Simulation summary

Formula, Symmetry, System, Theory, Remark, Result
gaseous Hf(OMe)3(NHMe2), -, name: (dimethylamine)trimethoxohafnium, ωB97M-V//ωB97X-D3(BJ), not checked against measurements, adiabatic ionization energy 3.92 eV
amorphous InGaZnO4 (cooled at 270 K/ps), -, "In atom (bonded to 5 O; 3.29 Å from the defect) at interstitial H (charge -1; as a hydroxyl; nearest metals Zn at 2.4 Å, Zn at 2.5 Å, Ga at 2.5 Å, Zn at 2.9 Å and Zn at 3.1 Å)", r²SCAN, "such values missed their lab check, which had only other elements; a learned potential made the glass; metals trap two of the electrons, and in HSE06 such forms are almost never as stable as charge +1", ¹¹⁵In quadrupolar coupling constant C_Q 224 MHz; EFG asymmetry parameter η 0.42
amorphous In-Ga-Zn oxide (In:Ga:Zn = 1:3:2), -, "Ga atom (bonded to 4 O; 3.27 Å from the defect) at an O vacancy (charge +2; the missing O was bonded to 1 In, 1 Ga and 1 Zn; nearest metals Zn at 2.4 Å, In at 2.9 Å, Ga at 3.2 Å, Ga at 3.3 Å and Ga at 3.4 Å)", HSE06 on r2SCAN geometries, such values missed their lab check; a learned potential made the glass, C_Q (e²qQ/h) of ⁷¹Ga 24.1 MHz
gaseous Rh(CO)(NO), -, name: carbonyl(nitrosyl)rhodium, B2GP-PLYP-D3(BJ)//ωB97X-D3(BJ), not checked against measurements, vertical ionization potential 9.04 eV; vertical detachment energy of the anion 2.00 eV
PtSi, No. 62, "[001](010) slip, between atomic planes 1.80 Å apart, axes b < a < c", r²SCAN, not checked against measurements, "γ_usf with in-plane atomic positions held fixed and relaxation along the plane normal 1620 mJ/m²; fractional slip displacement at the energy maximum, relaxed only along the plane normal 0.25; τ_max (relaxed only along the normal) 18.84 GPa"
RuOF3* dissociation to RuF3* + O* at the (0001) surface of ruthenium, -, -, r2SCAN+rVV10//rev-vdW-DF2, this method puts whole depositions too far uphill, reaction energy with each species adsorbed separately -0.84 eV
ZnO, -, "As atom occupying an O lattice site (As_O), charge +1, spin 1, about C1 symmetry, nucleus: O with 4 Zn at 1.94 to 2.00 Å, 3.2 Å from the atom with the most spin", HSE, -, principal component of A(¹⁷O) with the smallest absolute value -7.53 MHz; ¹⁷O principal hyperfine coupling constant (middle by magnitude) -7.77 MHz; ¹⁷O principal hyperfine coupling constant (largest in magnitude) -25.4 MHz; core-polarisation term of the isotropic ¹⁷O HFCC 5.01 MHz
"F⁻-assisted aqueous reaction Si(NH2)3-NH2 + H2O (Si–N cleavage, silicon nitride cluster model)", -, "3 further explicit waters, etchant at 1 mol/L, associative path", PBE0-D3(BJ)/SMD//B3LYP-D4, this method missed its lab check; ωB97M-V's Si-N barriers are far below those from measured etch rates, Gibbs free energy barrier at 25 °C (largest rise from the reactants or any preceding minimum) 88.3 kJ mol⁻¹; log10(k_Eyring/s⁻¹) per bond at 25 °C with 1 mol/L etchant -2.7